DFT results

Q: What does N12-SX give for GaAlPAs (R3m) (lattice fixed to that of InAlPAs)?
A: The calculated minimum direct energy gap is 1.575 eV.

Q: What does TPSS give for Cd2HgS2Te (Imm2)?
A: The calculated minimum direct energy gap is 0.197 eV.

Task: estimate the HSE06 result for In3Al2P2As3 (R3m) (+1% biaxial strain in the (0001) plane, other dimensions held).
Answer: calculated minimum direct energy gap 1.156 eV, E(ε) − E(0) 2.563 meV atom⁻¹ and average in-plane normal stress (+ tensile, − compressive) 1.601 GPa

Q: What does DD-PBE0 give for ordered Sc0.25Al0.75N (Amm2) (at 2 GPa)?
A: The calculated minimum direct energy gap is 4.629 eV.